Sr2TaRuO6 (Fm-3m), Nb_Ta, 1 in 4 by r2SCAN-L (remark: doubtful: it includes the strain energy of another functional's geometry) -> substitution energy 0.45 eV
ordered CsCl0.75Br0.25 (Pm-3m), S_Br, 1 in 4 by DFT (PBEsol) -> substitution energy 3.20 eV